{"formula": "orthorhombic Hf0.5Zr0.5O2 thin film between (111)-oriented TiN electrodes", "case": "O atom (bonded to 2 Hf at 2.06 to 2.11 Å and 1 Zr at 2.07 Å; 2.4 Å from the defect's centre; 3.6 Å into the orthorhombic Hf0.5Zr0.5O2 from the electrode's outer plane that the polarization points away from) at F on O's site (1.4 Å outside the electrode's outer plane that the polarization points away from) in a stack", "xc": "PBEsol ΔSCF on r2SCAN geometries", "remark": "atoms' shifts narrowly missed their lab check; one small model of the interface; atoms move off their sites; the stack's own moments are left out; the shift's zero is unsure by a few tenths of an eV", "O 1s XPS shift relative to the mean line of pristine orthorhombic-phase Hf0.5Zr0.5O2, 3 to 5.5 Å from the metal [eV]": -0.38, "initial-state part of the O 1s shift (relative to the mean line 3 to 5.5 Å from the metal in the orthorhombic Hf0.5Zr0.5O2 without the defect) [eV]": -0.49, "final-state (screening) part of the O 1s shift (relative to the mean line 3 to 5.5 Å from the metal in the orthorhombic Hf0.5Zr0.5O2 without the defect) [eV]": 0.11}
{"formula": "hafnium zirconate", "sg": "Pc, No. 7", "case": "Ti–La defect pair (Ti_Hf–La_Zr), polar orthorhombic phase, Hf and Zr in alternate (001) planes, charge -1, atom: O with 2 Hf at 2.10 to 2.23 Å, 1 Zr at 2.17 Å and 1 La at 2.44 Å, 2.4 Å from the defect", "xc": "HSE06 ΔSCF on r2SCAN geometries", "remark": "such values missed their lab check", "oxygen 1s core-electron binding energy minus its value at the same site in the defect-free lattice [eV]": -0.47, "ΔE_B(O 1s) relative to the perfect-crystal O site average [eV]": -0.24}
{"formula": "amorphous multicomponent oxide with In, Ga and Zn cations in a mole ratio of 2:1:3", "case": "O atom (of a hydroxyl; neighbours Zn at 1.94 Å (which has 4 O), Zn at 2.08 Å (4 O); H at 0.971 Å; 0.97 Å from the defect) at an O vacancy holding two H (charge +2; as one H on metal and a hydroxyl; the missing O was bonded to 4 In; nearest metals In at 2.2 Å, In at 2.2 Å, In at 2.5 Å, Zn at 3.0 Å and In at 3.1 Å)", "xc": "LAK ΔSCF on r2SCAN geometries", "remark": "a learned potential made the glass; includes a lasting rearrangement of the glass; without the cell's charged background, about 0.2 eV higher per unit of positive charge", "O 1s XPS binding energy shift vs. the mean over O atoms in the defect-free film [eV]": 1.34}
{"formula": "bare Rh(111)", "case": "O atom (in C5H7O2; bonded to C, and to Rh of the surface) of the adsorbed product of the step Cu(acac)2 → Cu(acac)* + acac*, coverage 1.01 per nm²", "xc": "RPBE ΔSCF on r2SCAN+rVV10 geometries", "remark": "not checked against measurements; the product may have lower forms", "shift in O 1s core ionisation energy (binding energy plus adsorbate-free surface work function) relative to oxygen attached to 2 H in H2O gas [eV]": -4.71}
{"formula": "HfO2/SiO2 on (001) Si0.75Ge0.25 coherently strained to silicon", "case": "O atom (bonded to 2 Si at 1.62 to 1.66 Å with an angle of 137°; 3.0 Å from the defect's centre; 0.8 Å into the amorphous SiO2 from the Si0.75Ge0.25/SiO2 interface at the channel's lower face) at a Si dangling bond (backed by two Ge and one O) with added OH (charge 0; 0.4 Å into the amorphous SiO2 from the Si0.75Ge0.25/SiO2 interface at the channel's lower face) in a stack", "xc": "r2SCAN ΔSCF on HSE06 geometries", "remark": "atoms' shifts narrowly missed their lab check; one small model of the interface; the alloy is an ordered stand-in", "ΔE_B(O 1s) relative to the average inside the defect-free amorphous SiO2 on the upper channel surface [eV]": -0.51}
{"formula": "amorphous In-Ga-Zn oxide (In:Ga:Zn = 3:2:1)", "case": "O atom (neighbours Ga at 1.88 Å (which has 4 O), Ga at 1.95 Å (5 O), In at 2.18 Å (6 O), Zn at 2.22 Å (5 O); 3.56 Å from the defect) at interstitial H (charge -1; as H on metal; nearest metals Ga at 1.6 Å, Zn at 1.8 Å, Ga at 2.9 Å, Ga at 3.2 Å and In at 3.4 Å)", "xc": "HSE06 ΔSCF on r2SCAN geometries", "remark": "not checked against measurements; a learned potential made the glass; usually not the lowest form at this charge; without the cell's charged background, about 0.2 eV higher per unit of positive charge", "O 1s XPS binding energy shift vs. the mean over O atoms in the defect-free film [eV]": 0.25}
{"formula": "a-InGaZnO4 at a low density of 5.53 g/cm³", "case": "O atom (neighbours Ga at 1.78 Å (which has 4 O), Ga at 1.79 Å (4 O); 2.94 Å from the defect) at interstitial H (charge -1; as H on metal; nearest metals Ga at 1.5 Å, Ga at 2.7 Å, Ga at 2.8 Å, Ga at 3.2 Å and Zn at 3.3 Å)", "xc": "HSE06 ΔSCF on r2SCAN geometries", "remark": "not checked against measurements; a learned potential made the glass; usually not the lowest form at this charge; includes a lasting rearrangement of the glass; without the cell's charged background, about 0.2 eV higher per unit of positive charge", "O 1s XPS binding energy shift vs. the mean over O atoms in the defect-free film [eV]": -0.87}
{"formula": "m-HfO2(010) between two Mo(110) contacts (5.6 extra O/nm²)", "case": "O atom (bonded to 1 Al at 2.06 Å and 3 Hf at 2.08 to 2.23 Å; bonded to the added Al; 4.4 Å into the monoclinic HfO2(010) from the electrode's outer plane) at Al on Hf's site (3.3 Å into the monoclinic HfO2(010) from the electrode's outer plane) in a stack", "xc": "PBEsol ΔSCF on r2SCAN geometries", "remark": "atoms' shifts narrowly missed their lab check; one small model of the interface; atoms move off their sites", "E_B(O 1s, with defect) − E_B(O 1s, same atom without defect) [eV]": -0.19, "initial-state O 1s binding energy shift relative to the same atom in the defect-free structure [eV]": -0.30, "final-state contribution to the O 1s core-level shift relative to the same atom without the defect [eV]": 0.11}